{"compound": "TaN", "space_group": "P-6m2", "system": "WC-type structure, in biaxial tension in (10-10), equal strains in the plane, free along its normal", "method": "r²SCAN", "in-plane Cauchy stress (σ_1 + σ_2)/2 under 0.8% biaxial strain [GPa]": 6.36, "in-plane Cauchy stress (σ_1 + σ_2)/2 under 2% biaxial strain [GPa]": 15.2, "in-plane Cauchy stress (σ_1 + σ_2)/2 under 4% biaxial strain [GPa]": 28.1, "in-plane Cauchy stress (σ_1 + σ_2)/2 under 6% biaxial strain [GPa]": 38.4, "in-plane Cauchy stress (σ_1 + σ_2)/2 under 8% biaxial strain [GPa]": 46.4, "in-plane Cauchy stress (σ_1 + σ_2)/2 under 10% biaxial strain [GPa]": 52.3}
{"compound": "SiICH3 adsorbed on the Si-terminated (112) surface of tetragonal WSi2", "method": "rev-vdW-DF2", "Bader charge on the adsorbate (net) [e]": 0.08, "work function change upon adsorption at one adsorbate per 1.24 nm² [eV]": 0.00, "ω_max of the adsorbate (harmonic) [cm⁻¹]": 3027}
{"compound": "wurtzite ZnO with Cd on 4.17% of the cation sites", "system": "stress-free, one quasi-random Zn46Cd2O48 cell, uniform polarization reversal through the layered hexagonal structure", "method": "HSE06 on r2SCAN+rVV10 geometries", "remark": "not checked against measurements", "energy barrier for polarization reversal [meV per formula unit]": 131.0}
{"compound": "BHF adsorbed on Ir(111)", "method": "r2SCAN+rVV10//rev-vdW-DF2", "remark": "the same calculation in rev-vdW-DF2 missed its lab check", "energy of formation from BH3(g), HF(g) and H2(g) [eV]": -2.60}
{"compound": "NiSi(010) surface step SiHI2(ad) → SiI2(ad) + H(ad) (Ni/Si-terminated, cell edges b < a < c)", "method": "harmonic transition-state theory on rev-vdW-DF2", "remark": "this method missed its lab check on barriers; a bond is so stretched that an adsorbate may be little more than its pieces; the barrier may be far too high, as the path may not begin at the reactant's lowest pose", "log10 of the forward rate coefficient in s⁻¹ at 200 °C": 9.9, "log10 of the forward rate coefficient in s⁻¹ at 300 °C": 10.4, "log10 of the forward rate coefficient in s⁻¹ at 400 °C": 10.8}
{"compound": "Yb-doped tetragonal (P42/nmc) Hf0.5Zr0.5O2 with Yb on 18.8% of cation sites and compensating vacancies on 4.69% of O sites", "system": "stress-free, one quasi-random Hf13Zr13Yb6O61 cell", "method": "r2SCAN+rVV10", "remark": "nearer to cubic than to tetragonal", "mass density [g/cc]": 8.552, "effective IR-active phonon frequency [cm⁻¹]": 242}
{"compound": "cyclo[C(CH2)CHCHCHCH]_ads → cyclo[C(CH)CHCHCHCH]_ads + H_ads at the ruthenium (0001) surface", "method": "harmonic transition-state theory on RPBE//rev-vdW-DF2", "log10 of the forward rate coefficient in s⁻¹ at 200 °C": 5.5, "log10 of the forward rate coefficient in s⁻¹ at 300 °C": 6.8, "log10 of the forward rate coefficient in s⁻¹ at 400 °C": 7.7, "log₁₀(k_−1/s⁻¹), reverse step, per site with θ = 1 for each reacting adsorbate, T = 300 °C": 8.2, "log₁₀ of the surface reaction probability per collision from the gas phase at 300 °C": 0.0}
{"compound": "EtNH2 adsorbed on bare NiAl(110)", "system": "coverage 1.08 per nm², intact", "method": "rev-vdW-DF2", "min. d(N–Al), adsorbate N to surface Al [Å]": 2.08}
{"compound": "bixbyite (Ia-3) In2O3 with a hydroxylated (111) face carrying bridging OH at an areal density of 3.4 nm⁻²", "system": "C atom (in C2H5S; bonded to 2 H, C and S) of the adsorbed product of the step OH* + EtSH → SEt* + H2O, coverage 0.56 per nm²", "method": "r2SCAN on r2SCAN+rVV10 geometries", "remark": "the product may have lower forms", "ground-state Bader charge of C [e]": -0.04, "net Bader charge of the core-ionized carbon atom, core-hole charge included [e]": -1.06, "ΔN_Bader of the adsorbate (core-hole state minus ground state, overestimates charge transfer)": 0.24}
{"compound": "zinc blende BAs", "system": "Co atom occupying a B lattice site, charge -1, 3 unpaired electrons", "method": "HSE06", "remark": "its small supercell probably lowers the symmetry; from a small supercell, whose images affect the defect strongly", "diagonal element of the isotropic on-site force-constant matrix of Co [eV/Å²]": 18.1}
{"compound": "water-solvated InCl2(H2O)-SbH2", "system": "before any attack on the bond shown by the dash", "method": "ωB97M-V/SMD//B3LYP-D4", "Wiberg bond order between the central In and the leaving Sb": 1, "q_IAO(central In) [e]": 0.97, "IAO partial charge of the leaving antimony atom [e]": 0.18, "HOMO energy [eV]": -8.753, "LUMO energy level (E_LUMO, potentially a diffuse state) [eV]": 0.060}
{"compound": "interstitial H in amorphous In-Ga oxide (In:Ga = 1:1)", "method": "HSE06", "remark": "a learned potential made the glass; not checked against measurements; leaves out levels buried in the valence band; some of its traps are shallow in r2SCAN, and may ionise in a larger cell", "standard deviation over sites of the filled Kohn-Sham defect level (charge -1, as a hydroxyl beside two trapped electrons) [eV]": 0.40}
{"compound": "amorphous In-Ga mixed oxide with a molar In-to-Ga ratio of 2:1", "system": "In atom (neighbours O at 2.05, 2.12, 2.15 and 2.24 Å; nearest metal Ga at 3.06 Å; 1.89 Å from the defect) with the most spin in its sphere at an O vacancy (charge +1; the missing O was bonded to 4 In; nearest metals In at 1.9 Å, In at 2.1 Å, In at 2.3 Å, In at 2.5 Å and Ga at 3.4 Å)", "method": "LAK on r2SCAN geometries", "remark": "not checked against measurements; a learned potential made the glass; it may ionize in a larger cell; the isotropic part lacks core polarization; this form is never the stable one in HSE06", "¹¹⁵In isotropic hyperfine coupling constant [MHz]": 1427, "¹¹⁵In hyperfine interaction along the principal axis of weakest coupling [MHz]": 1389, "intermediate-magnitude principal value of the ¹¹⁵In hyperfine tensor [MHz]": 1390, "¹¹⁵In A-tensor principal value (largest by absolute value) [MHz]": 1503}
{"compound": "perovskite SrTiO3 with 4 Ca for Sr in 8 formula units", "system": "one quasi-random cell, (001) film at -1% biaxial strain, space group Pm", "method": "LDA", "remark": "not checked against measurements; for one orientation of the dopants", "in-plane stress (σ_xx + σ_yy)/2 (tensile positive) [GPa]": -3.2}
{"compound": "TiF4 on beta-Si3N4 (0001) having 6.0 NH2/nm² plus 6.0 NH/nm²", "system": "coverage 0.67 per nm², intact", "method": "r2SCAN+rVV10", "remark": "not checked against measurements", "adsorption energy, negative when adsorption is favourable [eV]": -1.26}
{"compound": "gas-phase dissociative ionization e⁻ + i-C4H10 → tBu⁺ + H + 2 e⁻", "system": "parent molecule: isobutane", "method": "B2GP-PLYP-D3(BJ)//ωB97X-D3(BJ)", "remark": "this method's mean absolute error is over its lab check's limit", "thermodynamic threshold energy at 0 K [eV]": 10.68}